Rh2CdIn (P4/mmm) by HSE06 hybrid DFT → theoretical energy band gap 0.00 eV
BeAg2SnTe3Se (P1) by PBE0 → theoretical energy band gap 1.94 eV
Sn2Mo2CGe3 (Pmm2) by PBEsol+DMFT → theoretical energy band gap 0.00 eV
hexagonal CoS by WC → theoretical energy band gap 0.00 eV